HSE06 predicts that a C dangling bond (backed by three Si, a C adatom over a second-layer C) with added F near the interface of SiO2 on the polar faces of 4H-SiC (0.4 Å into the amorphous SiO2 from interface 1, the Si face (0001) of 4H-SiC against SiO2) (remark: one site in one model; shallow levels aren't counted; a lower structure may be missing) has a stable net charge throughout the forbidden gap of the 4H polytype of SiC of 0.00 e.
TASK predicts that a near-interface V_O at the 4H-SiC(0001)/Al2O3 interface (interface 1 between 4H-SiC (Si face, (0001)) and amorphous Al2O3, 5.4 Å into the Al2O3, 3 Al nearest neighbours) (remark: one site in one model; shallow levels aren't counted) has a stable net charge throughout the forbidden gap of the 4H polytype of SiC of 0.00 e.